First-principles data

At the PBEsol level, orthorhombic Ti3Ir2NiZnAl2 [Amm2] shows a Debye temperature from elastic constants of 405.7 K.
At the MACE-MPA-0 (machine-learned potential) level, monoclinic InGaAlAs3 [Cc] shows a Debye temperature from elastic constants of 268.5 K.
At the r²SCAN level, trigonal BaSrAg2P2 [P-3m1] shows a Debye temperature from elastic constants of 294.2 K.
According to PBEsol, Sr2Zn2In2GaSn3 [C2] has a Debye temperature from elastic constants of 187.5 K.
According to PBEsol, tetragonal TaPt3 [P4/mmm] has a Debye temperature from elastic constants of 296.9 K.
At the HSE06 level, tetragonal NaPtAgGe2 [I-4m2] shows a Debye temperature from elastic constants of 111.6 K.
At the vdW-DF-cx level, tetragonal Ir2InPb [P4/mmm] shows a Debye temperature from elastic constants of 218.2 K.
According to GFN1-xTB (tight binding), rhombohedral Ge7Si3 [R3m] has a Debye temperature from elastic constants of 345.5 K.
According to PBEsol, trigonal Ba2Zn2O2SeTe [P3m1] has a Debye temperature from elastic constants of 238.3 K.
At the PBEsol level, trigonal BaInSb [P3m1] shows a Debye temperature from elastic constants of 163.7 K.
At the PBEsol level, rhombohedral La2PtTe [R-3m] shows a Debye temperature from elastic constants of 190.3 K.
According to PBEsol, Al3NP2 [P-4m2] has a Debye temperature from elastic constants of 594.7 K.